optB88-vdW//rev-vdW-DF2 predicts that AlCl2(ads) → AlCl(ads) + Cl(ads) on RhAl(110) with mixed Al/Rh termination (remark: this method puts whole depositions too far uphill) has a ΔE_rxn (species adsorbed separately) of -0.02 eV.

PBEsol on r²SCAN geometries gives one impact of a neutral 35 eV Ar atom on adsorbate-free monoclinic HfO2(-111) (incident along the normal, aimed at a point 0.1 Å from the highest atom, which is O, on a line that passes 0.10 Å from O at the top and 1.82 Å from Hf 0.9 Å below the top, slab at 0 K) (remark: not checked against measurements; one trajectory, not a mean) a lasting change in total energy on going from the undisturbed target and free incident particle to the relaxed target plus any departed particles at rest of 1.30 eV.

rev-vdW-DF2 gives the reaction Ti(N(CH3)2)2* → Ti(CH3NCH2)(N(CH3)2)* + H* on Si-terminated TiSi(210) (axes b < c < a) (remark: this method puts whole depositions too far uphill) a ΔE_rxn (species adsorbed separately) of 0.11 eV.

transition-state theory on HSE06-D3(BJ)//r²SCAN+rVV10 with a ωB97M-V cluster correction gives the etch step (*Ge)(*GeH)(*Si)Si(OH) + HF(g) + H2O(g) → (*GeH)(*Si)SiF(OH) + *GeH + H2O(g) (HF breaking the Si-Ge back bond, with H2O as the proton's relay) on dimer-reconstructed (100) face of Si0.5Ge0.5 with OH bound to each dimer's silicon atom and H to its germanium partner, alternating sides along the row (Si site, nearest neighbors before the step: O 1.66 Å, Si 2.36 Å, Ge 2.39 Å, Ge 2.47 Å, bond broken: 2.39 Å, cell area: 1.22 nm²) (remark: r2SCAN+rVV10 missed its lab check on barriers; one random arrangement of the alloy) a log10 of the rate constant in s⁻¹ for reaction from the adsorbed state at 25 °C of -22.1, a log10 of the rate constant in s⁻¹ for reaction from the adsorbed state at 250 °C of -7.2 and a log10 of the rate constant in s⁻¹ for reaction from the adsorbed state at 600 °C of 0.7.

CCSD(T)//ωB97X-D3(BJ) gives the CrO2⁺ + OH + 2e⁻ channel in electron ionization of gas-phase CrO2(OH) (remark: not checked against measurements; some of this molecule's thresholds have a large triples correction; spin-contaminated) a minimum energy thermochemically required for the reaction at 0 K of 13.60 eV.

one-shot HSE06 on r²SCAN+rVV10 orbitals and geometries predicts that a free-standing (010) film of 9 cation layers cut from θ (C2/m) Al2O3 (indexed on a 11.8 × 2.9 × 5.6 Å cell, bare) (remark: not checked against measurements) has a surface energy σ (mean of both faces) of 1.85 J/m2, an energy relative to the bulk α (corundum, R-3c) phase of 456.6 meV per cation and an energy of the crystal that it was cut from relative to the bulk α (corundum, R-3c) phase of 45.1 meV per cation.

RPBE//rev-vdW-DF2 predicts that the reaction Al(CH3)Br* → Al(CH3)* + Br* on Al-terminated γ-TiAl(110) has a reaction barrier measured from the adsorbed reactant of 0.09 eV.

r²SCAN ΔSCF on r²SCAN+rVV10 geometries gives a C atom (in C2H6N; bonded to 3 H and N; one of 2 alike) of reacted ZrCp(NMe2)3 (split into C9H17N2Zr (on O) and C2H6N (on Si)) on SiO2 (amorphous, dried, strained and exposed Si, free OH: 1.4/nm²) (surface coverage 0.69 nm⁻²) (remark: not checked against measurements; one small patch, and a learned potential made the glass; the surface is metastable, as it has a lower form; other products may be lower) a C 1s core-level shift relative to C bonded to 3 H and N in gas-phase ZrCp(NMe2)3 of 0.31 eV, an initial-state part of the C 1s shift (relative to C bonded to 3 H and N in gaseous ZrCp(NMe2)3) of 0.79 eV and a final-state (screening) part of the C 1s shift (relative to C bonded to 3 H and N in gaseous ZrCp(NMe2)3) of -0.48 eV.

PBEsol predicts that a single Rh self-diffusion hop by the vacancy mechanism in Rh2Si (space group Pnma) (2.8 Å hop, Δr = (-0.18, -0.5, -0.23) in fractional coordinates, Rh 4c site (NN Si, 2.47 Å) → Rh 4c site (NN Si, 2.39 Å)) (remark: not checked against measurements) has an activation barrier for the jump of 1.69 eV and a backward hop barrier of 1.66 eV.

HSE06 on r²SCAN geometries gives a Zn atom (bonded to 4 O; 2.67 Å from the defect) at interstitial H (charge -1; as a hydroxyl; nearest metals In at 2.6 Å, Zn at 2.7 Å, In at 2.7 Å, In at 2.7 Å and In at 2.8 Å) in amorphous InGaZnO_x (In/Ga/Zn molar ratio 2/1/2) (remark: such values missed their lab check; a learned potential made the glass; it may ionize in a larger cell; metals trap two of the electrons, and in HSE06 such forms are almost never as stable as charge +1; includes a lasting rearrangement of the glass) a ⁶⁷Zn quadrupole coupling C_Q (eQV_zz/h) of -28.8 MHz.

PBE0-D3(BJ) predicts that gaseous GaMe2 has an interatomic distance between the central gallium atom and the carbon atom of the ligand of 1.987 Å, an IAO charge on the central Ga of 0.59 e and a net Bader charge on the Ga center of 0.81 e.

r²SCAN predicts that a vacancy of Si in diamond cubic Si (space group Fd-3m) (net spin 1 μB at charge +1 and 0 μB at charge 0) (remark: the spin is unsure; a lower electronic state was found; the carrier changes its orbital on the way; may be wrong, to judge by measurements; from an extrapolated curve; such barriers missed their lab check, and real ones can be far lower) has a classical h⁺ capture barrier (CCD curve crossing, q_initial = 0) of 0.05 eV and an E_b (Marcus), hole capture, q = 0 of 0.05 eV.

ωB97X-D3(BJ) gives the gas-phase reaction RuO4 + Si(OH)3(Si(OH)3) → RuO2(OSi(OH)3)2 (second reactant: a molecular model of an oxygen vacancy, which is an Si-Si bond; surface modeled: silica) a q(Ru) (Hirshfeld, reactant 1) of 1.07 e, a r_Si–Si (reacting bond, reactant 2) of 2.32 Å, a Mayer bond order of the reacting Si–Si bond in the second reactant of 0.88 and a Hirshfeld partial charge on Si at the reaction site of the second reactant of 0.42 e.

r²SCAN gives an In atom (bonded to 6 O; 3.10 Å from the defect) at interstitial H (charge -1; as H on metal; nearest metals In at 1.9 Å, Zn at 2.1 Å, Ga at 2.1 Å, Zn at 2.3 Å and In at 3.1 Å) in amorphous InGaZnO4 (remark: not checked against measurements; a learned potential made the glass; usually not the lowest form at this charge; without the cell's charged background, about 0.2 eV higher per unit of positive charge; with the core hole its sign may differ) an In 1s binding energy shift in the initial-state approximation, relative to the In mean in the pristine film of 0.20 eV and an initial-state In 1s core-level shift (CLS) from the same atom's binding energy in the pristine structure of -0.03 eV.

ωB97M-V//ωB97X-D3(BJ) gives the gas-phase protolysis TaF5 + H2O2 → Ta(OOH)F4 + HF a ratio of the Eckart tunneling-corrected to the uncorrected rate constant for the highest TS at 100 °C of 1, a ratio of the Eckart tunneling-corrected to the uncorrected rate constant for the highest TS at 200 °C of 1, a ratio of the Eckart tunneling-corrected to the uncorrected rate constant for the highest TS at 300 °C of 1 and a ratio of the Eckart tunneling-corrected to the uncorrected rate constant for the highest TS at 400 °C of 1.

DD-r²SCAN gives F on O's site next to a vacancy of O in rutile SnO2 (space group P42/mnm) (in its lowest form at each charge) (remark: the pair may not be bound; not checked against measurements) a minimum principal component of the elastic dipole tensor, charge state +3, Fermi level at the valence band maximum (positive for expansion) of -13.9 eV, a P_2 (principal elastic dipole components ordered P_1 ≤ P_2 ≤ P_3, positive = expansive), q = +3, E_F = E_VBM of 9.8 eV and a maximum principal elastic dipole, charge +3, E_F − E_VBM = 0 (positive for expansion) of 16.2 eV.

r²SCAN gives Er on Si's site in Si2ON2 (space group Cmc21) a N_unpaired (excluding 4f, q = +3) of 0.0, a N_unpaired (excluding 4f, q = 0) of 1 and a N_unpaired (excluding 4f, q = -1) of 0.0.

ωB97M-V//ωB97X-D3(BJ) predicts that the gas-phase dissociation SnMeBr2⁻ → SnMeBr + Br⁻ (remark: not checked against measurements) has a dissociation energy (T = 0 K) of 1.88 eV.

r²SCAN gives C_O–Ga_i in beta-gallia (q = +3, sites: Ga (4 O at 1.84–1.87 Å) and O (3 Ga at 1.84–1.94 Å)) (remark: such values missed their lab check, which had only other elements) an initial-state Ga 2p core-level shift ΔE_B with respect to the perfect crystal for the atom at 1.0 Å from the defect centre of 1.43 eV, an initial-state Ga 2p core-level shift ΔE_B with respect to the perfect crystal for the atom at 1.9 Å from the defect centre of 1.88 eV, an initial-state Ga 2p core-level shift ΔE_B with respect to the perfect crystal for the atom at 2.6 Å from the defect centre of 0.57 eV, an initial-state Ga 2p core-level shift ΔE_B with respect to the perfect crystal for the atom at 3.2 Å from the defect centre of 0.74 eV, an initial-state Ga 2p core-level shift ΔE_B with respect to the perfect crystal for the atom at 3.7 Å from the defect centre of 0.77 eV and an initial-state Ga 2p core-level shift ΔE_B with respect to the perfect crystal for the atom at 3.9 Å from the defect centre of 1.88 eV.

r²SCAN+rVV10 gives a short-circuited metal-insulator-metal stack (metal: Al(111), insulator: wurtzite Al0.67Sc0.33N(0001)) (8 cation planes thick, ordered alloy with zigzag chains of the rarer cation, fcc Al strained to fit the film, abrupt single-domain model, at the interface that the polarization points toward) (remark: not checked against measurements; an electrode reconstructed) a distance between the film's outermost cation plane and the first electrode plane of 2.69 Å, a buckling of the interfacial electrode plane of 0.09 Å, a Bader charge summed over the near half of the electrode, per interface area of -2.96 e/nm², an average Bader charge per N atom in the film's outermost N layer of -2.24 e and a maximum protrusion of film nitrogen beyond the film's outermost cations of -0.52 Å.

PBEsol predicts that Ge at the Σ7 (21-30)[0001] symmetric tilt grain boundary in hcp Ru (one solute atom per 0.61 nm²) (remark: only its sign in r2SCAN was checked against measurements; the host has moments that may be an artifact) has a solute-induced change in the work of separation per solute atom in the Rice-Wang model, lowest-energy site on either fracture surface (negative = embrittling) of -1.29 eV.

RPBE//rev-vdW-DF2 gives CO adlayer on Si-terminated Mo3Si(110) (simulation cell of 1.35 nm² in the surface plane) (remark: not checked against measurements) a coverage-averaged adsorption energy at 0.7/nm², per adsorbate, negative when stable of -1.29 eV, a coverage-averaged adsorption energy at 3.0/nm², per adsorbate, negative when stable of -1.27 eV, a coverage-averaged adsorption energy at 5.9/nm², per adsorbate, negative when stable of -1.23 eV and a coverage-averaged adsorption energy at 11.8/nm², per adsorbate, negative when stable of -0.59 eV.

harmonic transition-state theory on r²SCAN+rVV10//rev-vdW-DF2 predicts that the reaction Al(CH3)2I* → Al(CH3)2* + I* on Mo(110) (remark: the same calculation in rev-vdW-DF2 missed its lab check on barriers; the path may rise further; only an estimate, as no saddle converged; a reactant or product has no intact minimum) has a log10 of the reverse rate constant in s⁻¹ at 300 °C, per site at unit coverages of -8.4.

HSE06 gives a stack of monoclinic HfO2(001) between TiN(111) electrodes (heterointerface 1) (remark: one small model of the interface; this method failed its lab check on electron barriers) a hole Schottky barrier height at the metal/oxide interface of 4.95 eV.